Simulation summary

compound, space group, method, average Bader volume per K atom [Å³], average Bader volume per Ce atom [Å³], average Bader volume per Np atom [Å³], average Bader volume per N atom [Å³]
K2CeNpN4, P2/m, r2SCAN, 19.9, 17.5, 16.0, 16.3